{"formula": "In2Sb4Te9", "case": "free-standing 2D crystal", "xc": "PBE", "ionization energy [eV]": 4.84}
{"formula": "ordered W0.75Mo0.25Se2", "sg": "Pmm2", "case": "biaxial ε∥ = -1.5%, (010) plane", "xc": "rev-vdW-DF2", "unit-cell parameter a [Å]": 3.253, "b-axis length [Å]": 13.17, "length of lattice vector c [Å]": 5.635, "density [g/cc]": 8.801, "mean nearest-neighbour (NN) spacing [Å]": 2.535, "shortest Se–X distance (X in the first shell) [Å]": 2.531}